First-principles data

At the revTPSS level, ordered Sn<sub>0.375</sub>Ge<sub>0.625</sub> (space group P-43m, cubic) shows a volume of 27.5 Å³/atom.
According to r2SCAN, Ag<sub>8</sub>LaTe<sub>6</sub> (space group R-3, rhombohedral) has a volume of 27.4 Å³/atom.